Formula  System  Theory  Remark  Furthest extent of the film's oxygen beyond its last cation layer towards the electrode [Å]
wurtzite Al<sub>0.67</sub>Sc<sub>0.33</sub>N(0001) capacitor with short-circuited Pt(111) electrodes  8 cation planes thick, ordered alloy with zigzag chains of the rarer cation, fcc Pt strained to fit the film, abrupt single-domain model, with 1/3 N removed and 1/3 O added for each outermost cation at its top interface, polarized toward the top interface, at the interface that the polarization points toward  r2SCAN+rVV10  not checked against measurements  -0.68
short-circuited Ru(0001)/Hf<sub>0.5</sub>Zr<sub>0.5</sub>O<sub>2</sub>(111)/Ru(0001) capacitor with a polar Pca2_1 film  6 cation planes thick, ordered alloy, hcp Ru strained to fit the film, abrupt single-domain model, polarization counted from cubic fluorite, with 1/2 O removed and 1/2 N added for each outermost cation at its top interface, polarized away from the top interface, at the interface that the polarization points away from  r2SCAN+rVV10  not checked against measurements  0.77
short-circuited W(110)/Hf<sub>0.5</sub>Zr<sub>0.5</sub>O<sub>2</sub>(001)/W(110) capacitor with a polar Pca2_1 film  8 cation planes thick, ordered alloy, bcc W strained to fit the film, abrupt single-domain model, polarization counted from cubic fluorite, with 1/2 N added for each outermost cation at its top interface, polarized toward the top interface, at the interface that the polarization points toward  r2SCAN+rVV10  not checked against measurements  1.03
short-circuited Mo(110)/Hf<sub>0.5</sub>Zr<sub>0.5</sub>O<sub>2</sub>(001)/Mo(110) capacitor with a polar Pca2_1 film  8 cation planes thick, ordered alloy, bcc Mo strained to fit the film, abrupt single-domain model, polarization counted from cubic fluorite, with 1/2 N added for each outermost cation at its top interface, polarized toward the top interface, at the interface that the polarization points toward  r2SCAN+rVV10  not checked against measurements  1.25